Calculated properties

monoclinic Au2KRbS6 (space group C2) by r2SCAN+rVV10 → average volume per atom 26.3 Å^3/atom
orthorhombic TaFeBa2O6 (space group Cmmm), double counting: following, kelvin: 600 by PBEsol+DMFT at 600 K, paramagnetic → gap in the paramagnetic DMFT spectral function 1.3 eV, largest screened local moment along one axis from paramagnetic DMFT 4.7 Bohr magnetons, largest instantaneous local magnetic moment along one axis from DMFT 4.72 Bohr magnetons